formula & case & functional & remark & ¹⁷O quadrupole coupling constant (C_Q) [MHz] & η (EFG) \\
\hline
amorphous InGaZnO$_{4}$ generated with a cooling rate of 3 K/ps & O atom (bonded to 1 In, 1 Ga and 1 Zn at 1.84 to 2.19 Å), quenched, defect-free, sample ID 1 & r²SCAN & such values missed their lab check; a learned potential made the glass & -2.48 & 0.54 \\